DFT results

Task: estimate the r2SCAN+rVV10 with HSE06 band edges result for Fm-3m LaBi(100) on Fm-3m KBr(100), fit 2 (remark: this method failed a lab check: a barrier's change between two metals on one substrate).
Answer: φ_Bn 2.01 eV and φ_Bp 3.50 eV

Q: What does r2SCAN+rVV10 with HSE06 band edges give for a CoSn₂(100) contact to Ba₂BiSbO₆(0001), lattice match 3 (remark: this method failed a lab check: a barrier's change between two metals on one substrate)?
A: The φ_Bn is 0.882 eV and the φ_Bp is 1.82 eV.

Task: estimate the r2SCAN+rVV10 with HSE06 band edges result for an In₂O₃(110)/SiC(110) [F4̄3m] junction.
Answer: band offset VBM(In₂O₃) − VBM(SiC) -1.87 eV and band offset CBM(In₂O₃) − CBM(SiC) -1.49 eV

Q: What does DFT-r2SCAN give for Au3Ba on amorphous HfO2 (remark: a learned potential made the glass)?
A: The work function of the metal surface exposed by separating the interface is 2.36 eV and the work of separation W_sep without relaxation is 1.61 J/m^2.

Task: estimate the r2SCAN+rVV10 result for a Nd₂O₃(0001)/Ba₃P₂O₈(0001) stack.
Answer: work of interfacial separation 0.791 J/m^2, shortest nearest-neighbor distance across the interface 2.40 Å and interfacial dipole 2.33 eV

Task: estimate the DFT-r2SCAN result for Zr₂W₃Al (P6₃/mmc).
Answer: bulk modulus K 190 GPa

Q: What does r2SCAN+rVV10 with HSE06 band edges give for a SiGe(110)/LiF(100) junction?
A: The band offset VBM(SiGe) − VBM(LiF) is 6.15 eV and the band offset CBM(SiGe) − CBM(LiF) is -4.69 eV.

Q: What does r2SCAN+rVV10 give for an Y₂Si₂O₇(110)/RbHoS₂(112̄0) stack, lattice match 2?
A: The work of interfacial separation is 0.876 J/m^2, the shortest nearest-neighbor distance across the interface is 2.27 Å and the interfacial dipole is 0.648 eV.

Task: estimate the a dielectric-dependent hybrid + spin-orbit coupling result for the β-Al₀.₅In₀.₂₅Ga₁.₂₅O₃/β-Al₁.₅In₀.₂₅Ga₀.₂₅O₃ heterojunction, strained to β-AlGaO₃ (010) (remark: this method failed a lab check: barrier for holes).
Answer: band offset VBM(β-Al₀.₅In₀.₂₅Ga₁.₂₅O₃) − VBM(β-Al₁.₅In₀.₂₅Ga₀.₂₅O₃) 0.341 eV

Q: What does r2SCAN+rVV10 with HSE06 band edges give for a rhombohedral InSe(0001)/KLuS₂(0001) junction?
A: The band offset VBM(InSe) − VBM(KLuS₂) is -1.36 eV and the band offset CBM(InSe) − CBM(KLuS₂) is -3.52 eV.

Task: estimate the DFT-HSE06 result for Cd₂GeON₂ (Cc).
Answer: calculated energy band gap 1.44 eV

Q: What does r2SCAN+rVV10 with HSE06 band edges give for a Na₃P(101̄0)/Li₂CN₂(101) junction?
A: The band offset VBM(Na₃P) − VBM(Li₂CN₂) is 2.12 eV and the band offset CBM(Na₃P) − CBM(Li₂CN₂) is -1.64 eV.

Q: What does r2SCAN+rVV10 with HSE06 band edges give for a RbF(100)/BaSi₂O₅(100) junction?
A: The band offset VBM(RbF) − VBM(BaSi₂O₅) is -0.943 eV and the band offset CBM(RbF) − CBM(BaSi₂O₅) is 0.118 eV.

Task: estimate the DFT-r2SCAN result for Hf7Ti2CdSn2 (P4/mmm) (partner: MgO(001)).
Answer: work of adhesion to the (001) face of MgO calculated with the r²SCAN meta-GGA 1.89 J/m^2

Q: What does r2SCAN+rVV10 give for a LaCuO₃(011̄2)/ThP(100) stack?
A: The work of interfacial separation is 5.05 J/m^2, the shortest nearest-neighbor distance across the interface is 2.13 Å and the ΔΦ (LaCuO₃ relative to ThP) is 3.58 eV.

Q: What does r2SCAN+rVV10 with HSE06 band edges give for a FeAl₃Si₂(001) contact to SiB₃(100) (remark: this method failed a lab check: a barrier's change between two metals on one substrate)?
A: The φ_Bn is 1.08 eV and the φ_Bp is 1.11 eV.

Task: estimate the r2SCAN+rVV10 result for I-42d CuBS2(101) on R-3c InBO3(10-11).
Answer: work of interfacial separation 1.27 J/m^2, shortest nearest-neighbor distance across the interface 1.34 Å and interfacial dipole 1.31 eV

Task: estimate the DFT-r2SCAN result for the (102) surface of NbW9 (P2/m).
Answer: WF 4.51 eV

Task: estimate the HSE06 + spin-orbit coupling result for the Ga₀.₄₃₇₅In₀.₅₆₂₅As/AlAs heterojunction, strained to In₀.₉₃₇₅Al₀.₀₆₂₅P (001).
Answer: band offset CBM(AlAs) − CBM(In₀.₅₆₂₅Ga₀.₄₃₇₅As) 0.610 eV, band offset VBM(In₀.₅₆₂₅Ga₀.₄₃₇₅As) − VBM(AlAs) 0.459 eV, calculated band gap E_g of Ga0.4375In0.5625As 0.611 eV and calculated band gap E_g of AlAs 1.68 eV

Task: estimate the r2SCAN+rVV10 result for a trigonal Pr₂O₃(0001)/Ta₃N₅(001) stack.
Answer: work of interfacial separation 2.26 J/m^2, shortest nearest-neighbor distance across the interface 1.89 Å and interfacial dipole 0.0697 eV

Q: What does r2SCAN+rVV10 give for R-3m KLaO2(10-14) on R-3m RbNdO2(10-14)?
A: The work of interfacial separation is 1.32 J/m^2, the shortest nearest-neighbor distance across the interface is 2.44 Å and the interfacial dipole is 0.0203 eV.

Task: estimate the r2SCAN+rVV10 result for a PtSb(101̄1)/Y₂SiO₅(101̄) stack.
Answer: shortest nearest-neighbor distance across the interface 2.16 Å and interfacial dipole 0.294 eV

Q: What does r2SCAN+rVV10 give for a Ta₂C(011̄1)/MoP(0001) stack?
A: The work of interfacial separation is 5.45 J/m^2, the shortest nearest-neighbor distance across the interface is 2.23 Å and the ΔΦ (Ta₂C relative to MoP) is 0.325 eV.

Task: estimate the r2SCAN+rVV10 result for a Ge(100)/Ba₂MgWO₆(100) stack.
Answer: work of interfacial separation 1.33 J/m^2, shortest nearest-neighbor distance across the interface 1.85 Å and interfacial dipole 3.02 eV